First-principles data

Formula  Case  Functional  Remark  Result
InGaZnO4 with an amorphous structure  Ga atom (bonded to 5 O; 3.30 Å from the defect) at interstitial H (charge -1; as H on metal; nearest metals Zn at 1.7 Å, In at 1.9 Å, Zn at 2.7 Å, In at 2.9 Å and Ga at 3.3 Å)  LAK on r2SCAN geometries  such values missed their lab check; a learned potential made the glass; usually not the lowest form at this charge; includes a lasting rearrangement of the glass  quadrupole coupling C_Q of ⁷¹Ga 13.1 MHz
amorphous Ga2O3  Ga atom (with a share of the trapped electrons; neighbours O at 1.87, 1.87 and 1.88 Å; nearest metal Ga at 2.36 Å; 4.85 Å from the defect) at an O vacancy holding one H (charge -1; as H on metal; the missing O was bonded to 3 Ga; nearest metals Ga at 1.6 Å, Ga at 1.9 Å, Ga at 2.4 Å, Ga at 3.2 Å and Ga at 3.5 Å)  r²SCAN  such values missed their lab check; a learned potential made the glass; metals trap two of the electrons, and in HSE06 such forms are almost never as stable as charge +1  quadrupole coupling C_Q of ⁷¹Ga -26.3 MHz; field-gradient asymmetry η 0.28